We ran r2SCAN+D4 on rhombohedral CuGe4Hf3ScSe12 [R3m] and found that its area-normalized exfoliation energy is 23.3 meV/Å² and its exfoliation energy excluding the vdW contribution is 11.7 meV/Å².

We ran r2SCAN+rVV10 on a (10-1)-oriented surface of monoclinic AsCl3Cs4 [P21] and found that its surface formation energy is 0.17 J/m².

When tetragonal LiNaSiTe4Zn [I-4] is calculated with HSE, the calculated lowest direct bandgap is 2.88 eV, the calculated electronic band gap E_g with SOC included is 2.24 eV, the crystallographic density D_x is 4.22 g/cc and the energy relative to competing phases is 12 meV/atom.

We ran r²SCAN on Al2O3 [P21/c] and found that its formation energy is -3.27 eV per atom. Measurements on Al2O3 (phase not stated) find a formation enthalpy of -1676 kJ/mol, or -3.474 eV/atom (298.15 K).

When tetragonal Cu29S4 [P4mm] is calculated with r2SCAN+rVV10, the surface energy weighted by Wulff facet area fractions is 0.93 J/m², the Wulff area ratio A_{hkl}/A_total for the dominant form is 51 %, the Wulff shape flatness is 2.69, the degree of elongation of the equilibrium particle shape is 1, the equilibrium morphology sphericity is 0.79 and the E_f of a 5 nm nanoparticle is 0.065 eV per atom.

We ran r²SCAN on orthorhombic BaCGe [Cmcm] and found that its atomic volume is 24.8 Å^3/atom.

When orthorhombic Co2Ge3O12Sb [Cmm2] is calculated with r2SCAN+U, the crystallographic density D_x is 6.29 g/cc and the energy relative to competing phases is 60 meV/atom.

When a (100)-oriented surface of tetragonal BeMgP4Si2 [I-4] is calculated with r²SCAN, the IP is 5.02 eV.

We ran r²SCAN on a (331)-oriented surface of cubic AgLu2Zn [Fm-3m] and found that its surface formation energy is 1.35 J/m².

When hexagonal Ba3Be2Si3Zn [P-62m] is calculated with r²SCAN, the crystallographic density D_x is 4.27 g/cc, the energy relative to competing phases is 79 meV/atom, the cohesive energy per atom is 3.56 eV per atom and the DOS at the Fermi level is 0.21 per eV per atom.

We ran HSE on monoclinic Al2Te5Zn2 [C2] and found that its calculated band-gap energy is 2.52 eV.

We ran r2SCAN+rVV10 on monoclinic ordered In0.3Al0.7Sb [Cm] and found that its acceptor ionisation energy in the hydrogen-like model is 46.9 meV, its effective Bohr radius of a hydrogenic acceptor is 12.3 angstrom and its static dielectric constant for point-charge screening is 12.4.

When a (0001)-oriented surface of hexagonal magnesium diboride is calculated with GGA-PBEsol, the workfunction is 3.56 eV.

We ran r2SCAN+rVV10 on Ba3Pb2O3 [I4/mmm] and found that its atomic volume is 23.8 Å^3/atom.

We ran r2SCAN+rVV10 on trigonal BrF2Gd2O3Y [P-3m1] and found that its magnetization M is 0.00 μ_B/atom.

We ran r²SCAN on a (010)-oriented surface of orthorhombic BCTiW [Cmcm] and found that its workfunction is 4.33 eV.